Hf6PtAl2 in P-62m, (11-21) surface | r²SCAN | surface formation energy 1.95 J/m^2
MgTi4Co5 in R-3m, (0001) surface | r²SCAN | surface formation energy 2.13 J/m^2
Ca3SnSe4 in P4/mmm, (111) surface | r²SCAN+rVV10 | surface formation energy 0.55 J/m^2
ScHf2NbCo8 in R3m, (11-26) surface, no spin | GGA-PBEsol | surface formation energy 2.71 J/m^2
HfTaRe in Imma, (011) surface | r²SCAN | surface formation energy 3.08 J/m^2
Rb2Cd3SnP4 in Cm, (111) surface | r²SCAN | surface formation energy 0.34 J/m^2
MgCdSi2P4 in I-4, (110) surface | r²SCAN | surface formation energy 0.86 J/m^2
Nb6RhPd in Pm-3, (110) surface | r²SCAN | surface formation energy 2.68 J/m^2
tetraphosphorus trisulfide in Pnma, (201) surface | r²SCAN+rVV10 | surface formation energy 0.15 J/m^2
V4SiN3 in Cmcm, (010) surface | r²SCAN | surface formation energy 1.33 J/m^2
CaCuCd2 in Cmcm, (131) surface | r²SCAN | surface formation energy 0.86 J/m^2
LiTiPd6 in Fm-3m, (111) surface | r²SCAN | surface formation energy 1.52 J/m^2
TaSb3O7 in P1, (110) surface | r²SCAN+rVV10 | surface formation energy 0.47 J/m^2
bct Sn in I4/mmm, (110) surface | r²SCAN | surface formation energy 0.37 J/m^2 [expt.: Sn (I41/amd): mean surface energy 0.685 J/m² (in Sn vapour, wire stretching)]
Na5YO4 in Pbca, (001) surface | r²SCAN | surface formation energy 0.67 J/m^2
Hf3GaN in Cmcm, (011) surface | r²SCAN | surface formation energy 2.13 J/m^2
Ir2ZrSi in Pnma, (001) surface | r²SCAN | surface formation energy 2.23 J/m^2
Bi(N3)3 in P-1, (010) surface | r²SCAN | surface formation energy 0.11 J/m^2
Ba2SrUO6 in P2_1/c, (010) surface | r²SCAN (remark: perhaps lowered by a distortion) | surface formation energy 0.94 J/m^2
rhodonite (manganese(II) metasilicate), (01-1) surface | r²SCAN+U | surface formation energy 0.68 J/m^2
In4SeS5 in Pmmn, (111) surface | r²SCAN+rVV10 | surface formation energy 0.44 J/m^2
NbCuGe in Pnma, (012) surface | r²SCAN | surface formation energy 1.88 J/m^2
aluminum trichloride in C2/m, (10-1) surface | r²SCAN+rVV10 | surface formation energy 0.12 J/m^2
Zr5AlSn2 in I4/mcm, (110) surface | r²SCAN | surface formation energy 1.51 J/m^2